{"formula": "Rb2PaU2Se6", "sg": "C2/m", "xc": "r2SCAN+rVV10", "electric field gradient Vzz at Rb [×10²¹ V/m²]": -4.06, "rubidium electric field gradient (EFG) asymmetry parameter": 0.07, "magnitude of e²qQ/h at the Rb site [MHz]": 13.1, "highest NQR transition frequency for Rb [MHz]": 6.56}